First-principles data

[Cu(H2O2)(O2)(H2O)4]⁺ dissolved in water, octahedral, triplet, ligand bound by 1 O and 1 OH, protonated at O and coordinated O; ligand, in any protonation state: peroxide; B3LYP-D4/C-PCM with no outer waters (remark: a ligand is largely a radical, so the oxidation state is only formal); bond length from Cu to the ligand's O: 1.979 Å; bond length from Cu to the ligand's OH: 2.563 Å; shortest bond length from Cu to water: 2.064 Å; longest bond length from Cu to water: 2.282 Å